Calculated properties

Task: estimate the PBEsol+D3(BJ) result for a sheet of HgHI (P1) (1 layer).
Answer: VBM depth below vacuum 5.94 eV

Q: What does HSE06+D3 give for a sheet of ZrBrCl (P21/m) (1 layer)?
A: The VBM depth below vacuum is 4.88 eV.

Q: What does PBEsol+D3 give for the (100) surface of BaMgBiF (P4/nmm) (7.0 Å film)?
A: The VBM depth below vacuum is 2.91 eV.

Task: estimate the HSE06 result for the (100) facet of GdAlO3 perovskite (#62) (10.6 Å thin film).
Answer: VBM depth below vacuum 7.19 eV